Computed values

DFT-r2SCAN gives the W_Mo + O_i defect complex in Mo (Im3̄m) (supercell of 108 sites, pair distance 4.85 Å, 1 shared host neighbour, O with 6 neighbouring Mo) a relaxation volume difference ΔΩ_rel (pair minus sum of isolated defects) of 0.0 Å³, a maximum displacement d_max of the host atoms of 0.37 Å, a partial charge on tungsten from Bader analysis of -0.12 e, a shortest tungsten-molybdenum distance of 2.69 Å, an off-center displacement of W of 0.12 Å and a partial charge on oxygen from Bader analysis of -1.28 e.
DFT-r2SCAN gives the Al-N pair (Al on Si's site and N off-centre on a vacant Ni site) in NiSi (Pnma) (MnP type structure, 96-site supercell, 4.27 Å apart, on lattice sites 4.09 Å apart, sharing no host neighbours, N beside 3 Si and 1 Ni) a relaxation volume difference ΔΩ_rel (pair minus sum of isolated defects) of -0.2 Å³, a maximum displacement d_max of the host atoms of 0.50 Å, a partial charge on aluminum from Bader analysis of 1.92 e, a shortest aluminum-nickel distance of 2.37 Å, an off-center displacement of Al of 0.09 Å and a partial charge on nitrogen from Bader analysis of -2.19 e.